Simulation summary

DFT (r2SCAN) run on LiInSe2 (space group R-3m) finished: high-frequency dielectric constant = 7.35
hybrid DFT (HSE06) run on Mg(SeCN)2 (space group C2/m) finished: calculated Eg = 4.43 eV
DFT (r2SCAN) run on BaSn4O2(BO3)2 (space group C2/c) finished: calculated Kane energy at the minimum direct band gap = 0.04 eV
DFT (LDA) run on Rb2AgPdCl5 (space group P4/mmm) finished: theoretical density = 4.03 g/cc
DFT (r2SCAN) run on ScRu2Si2 (space group P4/nmm) finished: volume = 15.8 Å³/atom
DFT (r2SCAN) run on TiGeO4 (space group P2/c) finished: volume = 9.7 Å³/atom
DFT (r2SCAN) run on CsBr2F (space group Pmc2_1) finished: volume = 31.8 Å³/atom
DFT (r2SCAN) run on Nd3Th2C4 (space group Immm) (remark: 4f moments left out) finished: net magnetization = 0.10 μB per atom
DFT (r2SCAN) run on LiInI (space group C2/m) finished: net magnetization = 0.00 μB per atom
DFT (r2SCAN) run on ThHf (space group Pnma) finished: net magnetization = 0.00 μB per atom
DFT (r2SCAN) run on dolomite-type SrSn(BO3)2 (space group R-3) finished: high-frequency dielectric constant = 3.01, lowest zone-center optical phonon frequency = 120 cm-1, maximum zone-center phonon frequency with LO-TO splitting = 1392 cm-1
DFT (r2SCAN) run on Th2GeON (space group P3m1) (remark: the magnetic order is undecided) finished: maximum magnetic moment on an individual atom = 0.12 μB, magnetization = 0.03 T, absolute DOS spin polarization at EF = 9 %, min(E_non-FM) − EFM = 2.8 meV per magnetic atom